Crystal  Case  Method  Remark  Share of the mode's kinetic energy (on an N 1.88 Å from the defect's Al)  Share of the mode's kinetic energy (on the defect's Al)  Share of the mode's kinetic energy (on an N 1.53 Å from the defect's B, the higher in share of 2 such)  Share of the mode's kinetic energy (on an N 1.54 Å from the defect's B)  Share of the mode's kinetic energy (on the defect's B)  Share of the mode's kinetic energy (on an N 1.53 Å from the defect's B, the lower in share of 2 such)
gallium(III) nitride  nearest-neighbor B_{Ga}–Al_{Ga} pair, charge +1, Cs symmetry, local vibrational mode: the 5th highest of 10 found about its light atoms, in a phonon gap  r2SCAN meta-GGA  further local modes may be missing  0.34  0.22  0.07  0.06  0.05  0.04